Calculated properties

| compound | symmetry | method | result |
|---|---|---|---|
| Cu$_{2}$Au$_{2}$TiO$_{4}$ | R$\bar{3}$m | r2SCAN+U | volume 13.0 Å³ per atom |
| PbHg$_{2}$F$_{6}$ | Cmce | derived from DFT (r2SCAN) | band gap of the r2SCAN run from which G0W0 starts 1.80 eV |
| K$_{3}$Al$_{2}$Bi$_{3}$ | Cmcm | the learned potential PET-MAD, at its own relaxed structure and not DFT's | volume in a learned potential, at its own relaxed structure 35.41 Å³ per atom; formation energy in a learned potential, at its own relaxed structures -0.362 eV per atom; energy above rivals in a learned potential, at its own relaxed structures 51 meV per atom |
| Hg$_{3}$O$_{2}$(TeO$_{3}$) | P6$_{3}$mc | r2SCAN+rVV10 | volume 16.3 Å³ per atom |